First-principles data

HSE06 (partly with r²SCAN force constants) + T-matrix and Boltzmann transport predicts that Zr at the Ga position in alpha-gallium oxide (q = +1, defect density 1×10²⁰ cm⁻³, without phonon-carrier scattering, orientational average) (remark: the same calculation in r2SCAN missed its lab check on dopants that give free carriers) has a lattice thermal conductivity at 300 K (with only the defect's mass change) of 14.6 W/(m K).

r²SCAN + T-matrix and Boltzmann transport gives Gd at the C position in zinc-blende silicon carbide (1×10²⁰ cm⁻³ defects in the +3 charge state, Gd displaced from the lattice site on relaxation, without phonon–carrier scattering) (remark: this method missed its lab check on dopants that give free carriers; the defect's scattering is probably a little low; may not be converged in the phonon mesh) a lattice thermal conductivity at 300 K (free paths limited by boundaries to 20 nm) of 25.0 W/(m K), a lattice thermal conductivity at 300 K (free paths limited by boundaries to 100 nm) of 46.4 W/(m K) and a lattice thermal conductivity at 300 K (free paths limited by boundaries to 1000 nm) of 64.3 W/(m K).

HSE06 (partly with r²SCAN force constants) + T-matrix and Boltzmann transport gives Sr at the Mg position in magnesium oxide (neutral point defects, number density 1·10²⁰ cm⁻³) (remark: the same calculation in r2SCAN missed its lab check) a lattice thermal conductivity at 300 K (with only the defect's mass change) of 45.5 W/(m K) and a lattice thermal conductivity at 300 K (with only the defect's force-constant change) of 43.7 W/(m K).

PBEsol (partly with r²SCAN force constants) + T-matrix and Boltzmann transport predicts that Ge at the As position in gallium arsenide (charge state -1, free-carrier scattering neglected) (remark: the same calculation in r2SCAN missed its lab check on dopants that give free carriers; the defect's scattering is probably a little low; the change in the bonds probably reaches beyond the atoms calculated) has a lattice thermal conductivity at 300 K (1e17 defects/cm³) of 35.9 W/(m K), a lattice thermal conductivity at 300 K (1e18 defects/cm³) of 35.9 W/(m K), a lattice thermal conductivity at 300 K (1e19 defects/cm³) of 35.6 W/(m K), a lattice thermal conductivity at 300 K (1e20 defects/cm³) of 33.3 W/(m K) and a lattice thermal conductivity at 300 K (1e21 defects/cm³) of 24.3 W/(m K).

PBEsol (partly with r²SCAN force constants) + T-matrix and Boltzmann transport gives Ru at the Ga position in gallium nitride (q = +1, defect density 1×10²⁰ cm⁻³, without phonon-carrier scattering, orientational average) (remark: the same calculation in r2SCAN missed its lab check on dopants that give free carriers; the defect's scattering is probably a little low; from a small supercell, whose images affect the defect strongly) a lattice thermal conductivity at 300 K (free paths limited by boundaries to 20 nm) of 16.5 W/(m K), a lattice thermal conductivity at 300 K (free paths limited by boundaries to 100 nm) of 37.2 W/(m K) and a lattice thermal conductivity at 300 K (free paths limited by boundaries to 1000 nm) of 73.7 W/(m K).

PBEsol (partly with r²SCAN force constants) + T-matrix and Boltzmann transport gives interstitial As in C (Fd-3m) (charge +1, 2 unpaired electrons, no free-carrier scattering) (remark: the same calculation in r2SCAN missed its lab check on dopants that give free carriers; leaves out scattering by the defect's spin or reorientation; from a small supercell, whose images affect the defect strongly) a lattice thermal conductivity at 300 K (1e17 defects/cm³) of 2280 W/(m K), a lattice thermal conductivity at 300 K (1e18 defects/cm³) of 2040 W/(m K), a lattice thermal conductivity at 300 K (1e19 defects/cm³) of 1240 W/(m K) and a lattice thermal conductivity at 300 K (1e20 defects/cm³) of 398 W/(m K).

HSE06 (partly with r²SCAN force constants) + T-matrix and Boltzmann transport gives the H interstitial in indium phosphide (charge state -1, free-carrier scattering neglected, defect concentration 1 × 10²⁰ cm⁻³) (remark: the same calculation in r2SCAN missed its lab check on dopants that give free carriers; the defect's scattering is probably a little low; rough, as an atom is too loosely held to be harmonic; rough, as it relaxed to another structure than r2SCAN's; that move may be an artifact of one k-point) a lattice thermal conductivity at 300 K (free paths limited by boundaries to 20 nm) of 3.91 W/(m K), a lattice thermal conductivity at 300 K (free paths limited by boundaries to 100 nm) of 8.40 W/(m K) and a lattice thermal conductivity at 300 K (free paths limited by boundaries to 1000 nm) of 14.7 W/(m K).

HSE06 (partly with r²SCAN force constants) + T-matrix and Boltzmann transport gives the O vacancy in monoclinic hafnium oxide (O_3c site, defect charge +2, N_def = 1×10²⁰ cm⁻³, scattering by carriers omitted, directional average) (remark: the same calculation in r2SCAN missed its lab check on dopants that give free carriers; the defect's scattering is probably a little low; the host's anharmonic force constants fit less well than usual; a lower structure may have been missed; this charge state may not be the stable one) a lattice thermal conductivity at 300 K (free paths limited by boundaries to 20 nm) of 4.63 W/(m K), a lattice thermal conductivity at 300 K (free paths limited by boundaries to 100 nm) of 6.89 W/(m K) and a lattice thermal conductivity at 300 K (free paths limited by boundaries to 1000 nm) of 9.49 W/(m K).

r²SCAN + T-matrix and Boltzmann transport predicts that As at the In position in indium nitride (charge state +2, free-carrier scattering neglected, defect concentration 1 × 10²⁰ cm⁻³) (remark: this method missed its lab check on dopants that give free carriers; the defect's scattering is probably a little low) has a lattice thermal conductivity at 300 K (perpendicular to c) of 62.0 W/(m K) and a lattice thermal conductivity at 300 K (along c) of 65.3 W/(m K).

r²SCAN + T-matrix and Boltzmann transport predicts that Ta at the Si position in beta-silicon nitride (q = +1, defect density 1×10²⁰ cm⁻³, without phonon-carrier scattering, orientational average) (remark: this method missed its lab check on dopants that give free carriers; this method makes the pure crystal's conductivity far too high) has a lattice thermal conductivity at 300 K (with only the defect's mass change) of 68.6 W/(m K).

r²SCAN + T-matrix and Boltzmann transport gives As on O's site in bixbyite In2O3 (Ia-3) (charge +1, As relaxed off the site, no free-carrier scattering, 1e20 defects/cm³) (remark: this method missed its lab check on dopants that give free carriers; the defect's scattering is probably a little low) a lattice thermal conductivity at 300 K (free paths limited by boundaries to 20 nm) of 3.10 W/(m K), a lattice thermal conductivity at 300 K (free paths limited by boundaries to 100 nm) of 4.63 W/(m K) and a lattice thermal conductivity at 300 K (free paths limited by boundaries to 1000 nm) of 7.46 W/(m K).

r²SCAN + T-matrix and Boltzmann transport gives C at the Al position in aluminum antimonide (charge state +1, free-carrier scattering neglected, defect concentration 1 × 10²⁰ cm⁻³) (remark: this method missed its lab check on dopants that give free carriers; the defect's scattering is probably a little low) a lattice thermal conductivity at 300 K (free paths limited by boundaries to 20 nm) of 4.28 W/(m K), a lattice thermal conductivity at 300 K (free paths limited by boundaries to 100 nm) of 9.34 W/(m K) and a lattice thermal conductivity at 300 K (free paths limited by boundaries to 1000 nm) of 19.0 W/(m K).